MgGa$_2$ (Fd-3m, cubic) by LDA (VWN) -> density of states within about 0.2 eV of the Fermi energy 0.389 states/eV per atom